formula; case; method; remark; shortest O–Hf bond length [angstrom]; O-Hf bond length (max) [angstrom]; O–Al bond length to the adsorbate [angstrom]
amorphous HfO2 with 6.7 F per nm²; "surface O atom (bonded to 3 Hf, and to Al of the adsorbate; 3.1 Å below the adsorbate-free surface's top heavy atom) beside intact adsorbed AlMe2Cl, coverage 0.84 per nm²"; r2SCAN+rVV10; "one small patch, and a learned potential made the glass; the surface is metastable, as it has a lower form"; 2.19; 2.29; 1.88